Simulation summary

According to r²SCAN, Ag at the Σ5 (001) twist grain boundary in fcc Rh (substituting on the most compressed Rh site, one solute atom per 0.72 nm²) (remark: this method missed its lab check) has an E_seg relative to a substitutional site in bulk Rh (negative if bound) of -0.01 eV.